Calculated properties

- orthorhombic Bi$_{2}$GeO$_{5}$ (Cmc2$_{1}$), $\mathrm{Bi_{Ge}}$: HSE06 hybrid DFT E(0/1+) - E$_{VBM}$ 1.02 eV, E$_{CBM}$ - E(0/1+) 2.78 eV, E(1-/0) - E$_{VBM}$ 1.17 eV, E$_{CBM}$ - E(1-/0) 2.62 eV
- triclinic Rb$_{2}$Sb$_{2}$Se$_{3}$S (P1): r²SCAN+rVV10 atomic volume 34 A^3/atom
- orthorhombic AgAlO$_{2}$ (010), O-terminated, with AgAl beneath, from the bulk band edges: r2SCAN meta-GGA EA 5.3 eV
- Na2AuSb (Cmcm), Sb vacancy: r²SCAN+rVV10 with HSE06 band edges E(0/1+) - E$_{VBM}$ 0.66 eV, E$_{CBM}$ - E(0/1+) 0.01 eV